Simulation summary

compound & symmetry & case & functional & remark & result \\
\hline
gas-phase H₂SO₄ fragmenting into HOSO₃ and atomic hydrogen & - & parent molecule: sulfuric acid & r²SCAN-D4//ωB97X-D3(BJ) & not checked against measurements & bond dissociation energy at 0 K 4.24 eV \\
gaseous B(allyl)Cl2 & - & name: (allyl)dichloroborane & B2GP-PLYP-D3(BJ)//ωB97X-D3(BJ) & not checked against measurements & vertical ionization energy 9.81 eV; adiabatic ionization energy 9.30 eV; adiabatic electron affinity 0.28 eV; anion vertical detachment energy 2.65 eV \\
the aqueous cleavage of the Ge-N bond of Ge(OH)3-NH2 (a cluster model of the oxidised surface of a nitride of Ge) by water & - & 3 further explicit waters, in pure water, associative path & ωB97M-V/C-PCM//B3LYP-D4 & this method missed its lab check & Gibbs energy barrier at 25 °C (largest rise from the reactants or any minimum reached first) 42.9 kJ/mol; log10 of the Eyring rate per bond in s⁻¹ (25 °C, in pure water) 5.3 \\
Cu₂Al₃ & P3̄m1, #164 & 0.2 at.% excess Cu & PBEsol + dilute-defect thermodynamics & the same calculation in r2SCAN missed its lab check on diffusion in compounds & effective activation energy at 300 °C of diffusion by the Al vacancy, formation plus migration (along c) 1.17 eV; effective activation energy at 300 °C of diffusion by the Al interstitial, formation plus migration (along c) 1.94 eV \\
substitutional Ni on Cu sites at the (101)[010] symmetric tilt grain boundary of θ-phase CuAl₂ & - & one solute atom per 0.92 nm² & DFT-PBEsol & not checked against measurements; a lower structure of the clean boundary exists & segregation energy from a substitutional site in bulk CuAl2 (negative if bound) (most stable site) -0.10 eV \\
monoclinic ZrO2 & P21/c & Ge on Zr's site, charge -1, spin 1/2, about C1 symmetry, nucleus: O with 3 Zr at 2.10 to 2.17 Å, 2.57 Å from the atom with the most spin & DFT-HSE06 & this charge is never the stable one & net p spin on the atom (in its PAW sphere) 0.046 electrons \\
aqueous conversion of [Ga(C10H12N2O8)]⁻ (distorted octahedral, singlet, ligand bound by 2 amine N and 4 carboxyl O) to [Ga(C10H12N2O8)(H2O)]⁻ (octahedral, singlet, ligand bound by 2 amine N and 3 carboxyl O) & - & balanced by liquid water; ligand, in any protonation state: ethylenediaminetetraacetate & PBE0-D3(BJ)/SMD//B3LYP-D4 with no outer waters & not checked against measurements & standard Gibbs energy change at 25 °C 22.0 kJ/mol \\
β-Si₃N₄ & - & substitutional C on the N site, 2c (on the threefold axis) N site, charge -1, no free-carrier scattering, 1e20 defects/cm³, averaged over directions & r²SCAN + T-matrix and Boltzmann transport & this method missed its lab check on dopants that give free carriers; the change in the bonds probably reaches beyond the atoms calculated; this method makes the pure crystal's conductivity far too high & lattice thermal conductivity at 300 K (with only the defect's mass change) 203 W/(m K) \\
rocksalt NiH & - & r2SCAN structure & LAK + Boltzmann transport with a constant mean free path & not checked against measurements & transverse orbital magnetoresistance Δρ/ρ (averaged over three axes, with field times mean free path at 100 T nm) 0.050 %; transverse orbital magnetoresistance Δρ/ρ (averaged over three axes, with field times mean free path at 1000 T nm) 3.3 %; longitudinal orbital magnetoresistance Δρ/ρ (averaged over three axes, with field times mean free path at 100 T nm) 0.085 %; longitudinal orbital magnetoresistance Δρ/ρ (averaged over three axes, with field times mean free path at 1000 T nm) 7.5 % \\
amorphous InGaZnO4 & - & defect-free & LAK on r²SCAN geometries & such values missed their lab check; a learned potential made the glass & mean size of the quadrupole coupling C_Q of ⁶⁷Zn (highest of 8 quenched samples) 24.5 MHz; scatter (1σ) of the mean size of the quadrupole coupling C_Q of ⁶⁷Zn (over 8 quenched samples) 1.5 MHz; mean size of the quadrupole coupling C_Q of ⁷¹Ga (mean over 8 quenched samples) 16.2 MHz; mean size of the quadrupole coupling C_Q of ⁷¹Ga (lowest of 8 quenched samples) 14.4 MHz; mean size of the quadrupole coupling C_Q of ⁷¹Ga (highest of 8 quenched samples) 18.0 MHz; scatter (1σ) of the mean size of the quadrupole coupling C_Q of ⁷¹Ga (over 8 quenched samples) 1.1 MHz \\
Cu-decorated Σ11 (113)[11̄0] STGB of FCC Rh & - & substituting for Rh, 1.19 solute atoms per nm² & r²SCAN + Landauer transport & this method missed its lab check on pure metals' clean boundaries; may not be converged & specific resistance added to the clean boundary's 0.037 fΩ m²; specific resistance 0.231 fΩ m²; mean electron reflection probability 35.3 %; Landauer conductance per area 1.528 ×10¹⁵ S/m² \\
gas-phase dissociative electron attachment e⁻ + Ta(NtBu)Br3 → TaBr3 + NtBu⁻ & - & - & PBE0-D3(BJ)//ωB97X-D3(BJ) & not checked against measurements; a ground state's spin is unsure & thermochemical threshold energy at 0 K 6.05 eV \\